According to r²SCAN on r²SCAN+rVV10 geometries, a free-standing (10-10) film of 4 cation layers cut from hexagonal (P-3m1) La2O3 (indexed with a = 3.9 Å, b = 3.9 Å, c = 6.1 Å, (2×1) slab, each surface with 2 adsorbed H2O per 48 Å²) (remark: not checked against measurements; sensitive to the arrangement of H) has an absolute vacuum-level difference between the two surfaces of 0.22 eV.